DFT results

crystal  space group  theory  result
MnPd4Cu3  P4/mmm  r2SCAN meta-GGA  minimum Pd–Cu interatomic distance 2.59 Å; minimum Mn–Pd interatomic distance 2.62 Å
monoclinic Rb<sub>2</sub>K<sub>3</sub>NaBr<sub>6</sub>  C2/m, no. 12  r²SCAN+rVV10  minimum Na–Br interatomic distance 3.11 Å; minimum K–Br interatomic distance 3.21 Å; minimum Rb–Br interatomic distance 3.35 Å
monoclinic difluorochloronium hexafluoroarsenate ((ClF<sub>2</sub>)(AsF<sub>6</sub>))  C2/c, no. 15  r²SCAN+rVV10  minimum Cl–F interatomic distance 1.58 Å; minimum As–F interatomic distance 1.72 Å
rhombohedral BaGa  R-3m, no. 166  r²SCAN+rVV10  NN Ga–Ga separation 2.55 Å; minimum Ba–Ga interatomic distance 3.49 Å
V3OF7  C2221  r²SCAN+U  minimum V–O interatomic distance 1.78 Å; minimum V–F interatomic distance 1.93 Å
monoclinic Ba<sub>5</sub>RhAg<sub>2</sub>  C2/c, no. 15  r2SCAN meta-GGA  minimum Ba–Rh interatomic distance 3.03 Å; minimum Ba–Ag interatomic distance 3.34 Å
Pd5BiSb  P4/mmm  r2SCAN meta-GGA  minimum Pd–Sb interatomic distance 2.64 Å; minimum Pd–Bi interatomic distance 2.92 Å; NN Pd–Pd separation 2.92 Å
tetragonal Ba<sub>3</sub>SnCl<sub>8</sub>  I4/mmm, no. 139  r²SCAN+rVV10  minimum Sn–Cl interatomic distance 3.02 Å; minimum Ba–Cl interatomic distance 3.14 Å
rhombohedral AlBr<sub>3</sub>·6H<sub>2</sub>O  R-3c, no. 167  r²SCAN+rVV10  minimum O–H interatomic distance 0.99 Å; minimum Al–O interatomic distance 1.88 Å; minimum H–Br interatomic distance 2.16 Å
CaMg30ZnO32  P4/mmm  r2SCAN meta-GGA  minimum Mg–O interatomic distance 2.01 Å; minimum Zn–O interatomic distance 2.01 Å; minimum Ca–O interatomic distance 2.21 Å
K5BrCl4  C2/m  r²SCAN+rVV10  minimum K–Cl interatomic distance 3.10 Å; minimum K–Br interatomic distance 3.21 Å
tetragonal potassium manganese fluoride  I4/mcm, no. 140  r²SCAN+U  minimum Mn–F interatomic distance 2.10 Å; minimum K–F interatomic distance 2.76 Å
FeCo4Pt5  Pmmm  r2SCAN meta-GGA  NN Co–Co separation 2.63 Å; minimum Co–Pt interatomic distance 2.65 Å; minimum Fe–Pt interatomic distance 2.67 Å
monoclinic Ba<sub>3</sub>PdZn<sub>3</sub>  C2/m, no. 12  r2SCAN meta-GGA  minimum Pd–Zn interatomic distance 2.64 Å; NN Zn–Zn separation 2.88 Å; minimum Ba–Zn interatomic distance 3.27 Å
CsLaGeS4  P21/m  r²SCAN+rVV10  minimum Ge–S interatomic distance 2.18 Å; minimum La–S interatomic distance 2.91 Å; minimum Cs–S interatomic distance 3.47 Å
La3Ge2Si2  C2/m  r2SCAN meta-GGA  minimum Ge–Si interatomic distance 2.41 Å; minimum La–Ge interatomic distance 3.09 Å; minimum La–Si interatomic distance 3.13 Å